Calculated properties

Q: What does r2SCAN give for CuPd3Sr2 (space group P63/mmc)?
A: The 450 nm reflectance is 49 %, the 550 nm reflectance is 52 %, the 633 nm reflectance is 54 % and the 650 nm reflectance is 55 %.